With DFT-PBEsol, we obtain for RbTlInNbTe4 (I222) a reciprocal of the direction-averaged inverse hole effective mass of 0.417 mₑ, a VRH shear modulus G of 5.38 GPa, a polycrystalline Young's modulus (Hill) of 14.63 GPa, a Poisson's ratio from the Hill-averaged bulk and shear moduli of 0.360 and a vL (polycrystal) of 2.044 km s⁻¹.
Calculations on CsAuCdTe2 (Cmme) with r2SCAN+rVV10 yield a reciprocal of the direction-averaged inverse hole effective mass of 0.561 mₑ.
Calculations on Ba2RuH6 (Fm-3m) with WC yield a reciprocal of the direction-averaged inverse hole effective mass of 4.740 mₑ.
Calculations on CsCaLaI6 (P312) with vdW-DF3-opt1 (remark: doubtful: it relaxed to a cell whose proportions differ from the given one's by over 8%) yield a reciprocal of the direction-averaged inverse hole effective mass of 1.758 mₑ.
Calculations on IrPTe (Pmn2_1) with DFT-PBEsol (remark: doubtful: the gap is so narrow that the bands may be inverted) yield a reciprocal of the direction-averaged inverse hole effective mass of 0.267 mₑ.
With r2SCAN+D3(BJ), we obtain for HfSn2S6 (R-3) a reciprocal of the direction-averaged inverse hole effective mass of 0.716 mₑ.
With rVV10, we obtain for HfSn2S3Se3 (P3m1) a reciprocal of the direction-averaged inverse hole effective mass of 0.335 mₑ, a VRH shear modulus G of 20.39 GPa, a polycrystalline Young's modulus (Hill) of 51.42 GPa, a second-order elastic constant C11 of 110.6 GPa and a second-order elastic constant C12 of 28.97 GPa.
With r2SCAN-L, we obtain for SrCdS2O8 (R-3) (remark: doubtful) a reciprocal of the direction-averaged inverse hole effective mass of 3.219 mₑ.
With DFT-PBEsol, we obtain for ordered BeCd0.5Zn0.5TeSe (Pmm2) a reciprocal of the direction-averaged inverse hole effective mass of 0.242 mₑ, a VRH shear modulus G of 28.44 GPa, a polycrystalline Young's modulus (Hill) of 73.45 GPa, a Poisson's ratio from the Hill-averaged bulk and shear moduli of 0.291 and a vL (polycrystal) of 4.230 km s⁻¹.
Calculations on ordered WS0.5Te0.25Se1.25 (Cm) with optB88-vdW yield a reciprocal of the direction-averaged inverse hole effective mass of 0.923 mₑ and a ΔE_mix vs. P3m1 W2STe3 and P3m1 W2SSe3 of 5.793 meV per atom.
Calculations on Cd4AsPAt2 (I-4) with DFT (LDA) yield a reciprocal of the direction-averaged inverse hole effective mass of 0.086 mₑ.
With HLE17, we obtain for Fr2Na3Cl5 (C2/m) (remark: doubtful) a reciprocal of the direction-averaged inverse hole effective mass of 4.770 mₑ.